Simulation summary

1. Fe4ZrP2 (P4_2/mnm, #136), no spin: r²SCAN V/N 11.8 Å³ per atom